Calculated properties

Task: estimate the PBEsol result for ordered Ta₀.₅Nb₀.₅MoAl₆ [Pmmm] (ε_biax = -1.5% in the (001) plane).
Answer: calculated band gap 0.00 eV

Measurements on Cd0.4Zn0.6Te (alloy, zincblende, F-43m) find an optical gap of 1.7 eV (film, direct, thermally evaporated, annealed at 400 C in Ar, UV-VIS-NIR spectroscopy).
Task: estimate the HSE03 result for ordered Cd₀.₄Zn₀.₆Te [R3m].
Answer: calculated band gap 1.55 eV

Q: What does GW (G₀W₀@PBE) give for GaInBN₃ [Cm]?
A: The calculated band gap is 2.25 eV.

Q: What does GLLB-SC give for SnGe2Si3N8 [C2/m]?
A: The calculated band gap is 2.86 eV.

Q: What does PBE0@PBE give for AlCsSeTe [Fmmm]?
A: The calculated band gap is 3.61 eV.

Q: What does GW (G₀W₀@PBE) give for scandium aluminate [R32] (at 8 GPa)?
A: The calculated band gap is 7.08 eV.

Task: estimate the HSE06@PBE result for a 2D slab of LaOBiS₂ (both in-plane lattice constants changed by +1%).
Answer: calculated band gap 1.34 eV

Experimentally, unstrained SiO2 (phase not stated) has a band gap of 8.6 eV (bulk).
Task: estimate the PBE+D3(BJ) result for orthorhombic tridymite (silica) [C222₁] (under uniaxial strain of +1% in the [100] direction).
Answer: calculated band gap 5.46 eV

Task: estimate the LDA (VWN) result for HfAl₂PbO₆ [R32].
Answer: calculated band gap 2.34 eV

Q: What does revPBE give for ordered Hf₀.₅Ti₀.₅N [P4/mmm] (ε_biax = +1% in the (100) plane, all other strains zero)?
A: The calculated band gap is 0.00 eV.

Task: estimate the GW (G₀W₀@PBE) result for CaLiP [P6̄2m] (ε_biax = +2% in the (0001) plane).
Answer: calculated band gap 2.56 eV

Q: What does PBE give for ordered Hf₀.₄Zr₀.₆S₂ [C2/m]?
A: The calculated band gap is 0.34 eV.

Q: What does PBEsol give for MoTiTaP₃ [P3m1]?
A: The calculated band gap is 0.00 eV.

Task: estimate the HSE06@PBE result for GeSi3 [Cm].
Answer: calculated band gap 1.12 eV

Q: What does SCAN give for alpha-cesium lead bromide (ε_biax = +1% in the (111) plane)?
A: The calculated band gap is 1.87 eV.

Task: estimate the PBEsol result for Al₃Mg₂La [P6/mmm] (constrained to the LaPd₂Al₃ lattice).
Answer: calculated band gap 0.00 eV

Measurements on SrHfO3 (Pm-3m) find a band gap of 6.1 eV (cubic perovskite).
Q: What does HSE06 give for cubic strontium hafnate?
A: The calculated band gap is 5.31 eV.

Q: What does r2SCAN give for L12 PtCo₃?
A: The calculated band gap is 0.00 eV.

Q: What does WC give for WAlN2 [P3m1]?
A: The calculated band gap is 0.00 eV.

Task: estimate the LDA result for TaHfSi₂ [Pmmm].
Answer: calculated band gap 0.00 eV

Q: What does rev-vdW-DF2 give for ScSbSeTe₂ [R3m]?
A: The calculated band gap is 0.15 eV.

Task: estimate the HSE06@PBE result for ordered Ge₀.₅Sn₀.₅O₂ [Cmmm] (under uniaxial strain of -3% in the [010] direction).
Answer: calculated band gap 2.92 eV

Q: What does WC give for CoWGe₂Si₂ [P4/mmm] (constrained to the WMoGe₂Si₂ lattice)?
A: The calculated band gap is 0.00 eV.

Q: What does HSE06@PBE give for CdSn5O6 [P4mm]?
A: The calculated band gap is 0.68 eV.